Calculations on BaHfSe3 (I4/mcm) with GGA-PBEsol yield a formation energy from the elements of -1.6 eV per atom.

Calculations on C₁₈H₈Se₄ (P2₁/c) with HSE06+D3 yield a volumetric mass density of 2.276 g/cm3, a mean distance to the closest neighbouring atom of 1.289 angstrom, a unit-cell parameter a of 6.086 angstrom, a cell length b of 8.157 angstrom, a unit cell dimension c of 31.75 angstrom and an angle between the a and c axes of the conventional cell of 90.76 °.

Calculations on HfGeO₄ (Cmmm) (ε_biax = -3.6% in the (100) plane) with WC yield an E_strain of 50.78 meV atom⁻¹ and a mean in-plane stress σ∥ (positive = tensile) of -21.97 GPa.

Calculations on Al₆InP₇ (R3m) (+1% [11-20] uniaxial strain) with GGA-PBEsol yield an atomic volume of 21 Å³ per atom.

Calculations on Ga₄Ni₅Mn (P4/mmm) with r²SCAN yield a theoretical bandgap of 0.0 eV.

Calculations on PtGe (P-6m2) with WC (remark: doubtful: it relaxed to a cell whose proportions differ from the given one's by over 8%) yield an electronic density of states near the Fermi level (within about 0.2 eV) of 0.283 states/eV per atom and an average electron speed at the Fermi level of 4.269 10⁵ m/s.

With WC, we obtain for Al₄Ru₅Ti (P4/mmm) (under 10 GPa pressure) a theoretical bandgap of 0.0 eV.

Calculations on Al₃Cu₂PtSc₃ (P-62m) with GGA-PBEsol yield an atomic volume of 17 Å³ per atom.